DFT results

## bare ruthenium(0001), (cyclopentadienyl)tris(dimethylamido)hafnium adsorbed, surface cell area 1.01 nm²
optB88-vdW//r2SCAN+rVV10 results
remark: not checked against measurements; crowded by its periodic images
E<sub>ads</sub> of the molecule (negative = bound): -2.64 eV

## bare TiN(100), bis(ethylcyclopentadienyl)ruthenium adsorbed on a full inhibitor layer of benzotriazole (bound by benzotriazole → C6H4N3* + ½ H2; 5.0 per nm²), 1.78 nm² cell
r2SCAN+rVV10 results
remark: not checked against measurements
E<sub>ads</sub> of the molecule (negative = bound): -0.69 eV